Simulation summary

| crystal | symmetry | system | expt. | theory | remark | result |
|---|---|---|---|---|---|---|
| ScZr5Ru4 | P4/mmm | - | - | DFT (r2SCAN) | - | volume 18.5 Å³/atom |
| chalcopyrite silver aluminum diselenide | I-42d | Zr on the Al site, 1-in-10 replacement | undoped AgAlSe2 (chalcopyrite, I-42d): band gap = 2.55 eV | DFT (PBEsol) | - | calculated widest gap near the Fermi level 1.174 eV; calculated gap between filled and empty levels 0.000 eV |
| (10-10)-oriented intermetallic NbCo2 surface | P63/mmc | film 8.2 angstroms in thickness | - | DFT (PBEsol) | - | density of states within about 0.2 eV of the Fermi level 1.480 states/eV per atom; spin polarisation near the Fermi level 0.85 %; largest spin moment on one atom 0.758 μB |
| silver cobalt tin selenide Ag2CoSn3Se8 | R-3m | - | - | DFT (PBEsol) | - | density of states within about 0.4 eV of the Fermi level 0.270 states/eV per atom; spin polarisation near the Fermi level 18.51 %; largest spin moment on one atom 0.567 μB |
| intermetallic ZrAuGa2 | P4/mmm | neutral Au vacancy, relative to the pure elements, supercell of 32 atoms | - | PET-OMat-S (machine-learned potential) | - | defect formation energy 1.37 eV |
| MgIr2Sn2 | P-3m1 | - | - | vdW-DF-cx | doubtful: it includes the strain energy of another functional's geometry | energy of formation -0.33 eV/atom |
| MnNiP | P4/nmm | (001) surface, 11.6 Å film | - | r2SCAN+rVV10 | - | surface energy 1.37 J/m2 |
| lithium strontium arsenide LiSrAs | Pnma | (010) face, film 11.2 angstroms in thickness | - | sX-LDA | - | calculated smallest direct gap 1.208 eV |
| potassium iridium sulfide KIrS2 | P-3m1 | (11-20) face, film 7.3 angstroms in thickness | - | MS-PBEl | doubtful: it includes the strain energy of another functional's geometry | surface energy 0.75 J/m2 |
| strontium calcium gold silicide SrCaAuSi3 | Fmmm | neutral Ca-on-Sr antisite defect, periodic cell with 24 atoms | - | DFT (LDA) | - | density of states within about 0.4 eV of the Fermi level 0.247 states/eV per atom |
| niobium thallium fluoride NbTl2F4 | Fmmm | - | - | BEEF-vdW | - | density of states within about 0.4 eV of the Fermi level 0.682 states/eV per atom |
| Co4B6O13 | I-43m | Bi on the Co site, 1-in-8 replacement | - | PBEsol+U | not the ground state | net spin moment of the cell 20 μB; largest spin moment on one atom 2.774 μB |
| zirconium niobium carbide ZrNb2C2 | - | (100)-oriented film, thickness ≈ 10 Å, indices referred to the ordered cell, B substituted for the outermost C | - | HISS | - | density of states within about 0.2 eV of the Fermi level 0.306 states/eV per atom |
| RbSn2Br5 | Fmmm | K substituting for Rb, 1 in 4 | - | SOGGA11 | doubtful: it includes the strain energy of another functional's geometry | substitution energy 0.06 eV |
| ordered W0.25Mo0.75S1.5Te0.5 | P3m1 | Fe on the Mo site (site 3 of 3), 16.7% Fe substitution | - | LDA+U | - | net spin moment of the cell 2.055 μB; largest spin moment on one atom 2.606 μB |
| CsK2Li3Se3O12 | Imm2 | - | - | SevenNet-0 (machine-learned potential) | - | highest zone-centre vibration of the computed cell 912.6 cm⁻¹ |
| (11-20)-oriented intermetallic CoAuAgSn2 surface | P3m1 | film 8.7 angstroms in thickness | - | HSE03 | - | density of states within about 0.2 eV of the Fermi level 0.325 states/eV per atom; spin polarisation near the Fermi level 2.04 %; largest spin moment on one atom 1.988 μB |
| magnesium zinc telluride MgZn5Te6 | P3m1 | Sb on the Te site (site 5 of 6), 1-in-18 replacement | - | DFT (r2SCAN) | - | substitution energy 1.72 eV |
| (100)-oriented intermetallic Au13Cu2 surface | P-1 | film 9.9 angstroms in thickness | - | DFT (PBEsol) | - | density of states within about 0.2 eV of the Fermi level 0.324 states/eV per atom |
| magnesium vanadium oxide MgVO2 | I41/amd | Zr on the vanadium site, 1-in-8 replacement | - | r2SCAN-L | - | net spin moment of the cell 1 μB; largest spin moment on one atom 2.494 μB |
| As8Te3 | C2/m | neutral As vacancy (site 3 of 4), periodic cell with 33 atoms | - | r2SCAN+rVV10 | - | density of states within about 0.4 eV of the Fermi level 0.318 states/eV per atom |
| Ga2S2Se | C2/m | - | - | rev-vdW-DF2 | - | density of states within about 0.4 eV of the Fermi level 0.231 states/eV per atom |
| (110)-oriented intermetallic YAg2Al surface | Fm-3m | film 4.8 angstroms in thickness | - | hybrid DFT (HSE06) | - | work function 3.40 eV |
| ordered AgGa0.5Al0.5O2 | I-4 | Zn on the Ga site, 1-in-4 replacement | - | vdW-DF-cx+U | doubtful: a missing or small moment may come from starting with too little spin, or none | net spin moment of the cell 0.001 μB; largest spin moment on one atom 0.000 μB |
| BaGe2Sb2 | C2/m | - | - | SevenNet-0 (machine-learned potential) | - | bulk modulus 28 GPa |
| barium bismuth oxide Ba7Bi3O2 | I4/mmm | - | - | DFT (r2SCAN) | - | density of states within about 0.4 eV of the Fermi level 0.464 states/eV per atom |
| intermetallic Ag5Cu4 | Fmm2 | - | - | PET-OMat-S (machine-learned potential) | - | bulk modulus 105 GPa |
| (010)-oriented ordered Ga0.6Al0.4As0.8Sb0.2 surface | Cm | film 6.1 angstroms in thickness | - | HSE12s | - | ionization energy 5.50 eV |
| intermetallic V3W3Mo2 | Immm | - | - | DFT (r2SCAN) | - | energy of formation -0.10 eV/atom |
| intermetallic FePt2Ni | P4/mmm | Mn on the Fe site, 1-in-8 replacement | - | DFT (r2SCAN) | - | lattice constant a 3.858 Å; lattice constant c 3.646 Å; mean distance from the doped site to its 12 nearest neighbours 2.700 Å; change in volume per atom 0.292 % |
| Nb2CoAl3 | P63/mmc | (10-10) surface, 4.4 Å film | - | DFT (PBEsol) | - | surface energy 2.22 J/m2 |
| VNi2Zn | P4/mmm | Cd substituting for Zn, 1 in 8 | - | DFT (PBEsol) | - | density of states within about 0.4 eV of the Fermi level 0.724 states/eV per atom |